Formula	Symmetry	Theory	Result
trigonal manganese antimonate (MnSb2O6)	P321	r²SCAN+U	bulk modulus 159 GPa
monoclinic cesium niobium antimonide Cs6NbSb3	P2_1/m	r²SCAN+rVV10	net magnetic moment 0.00 μB per atom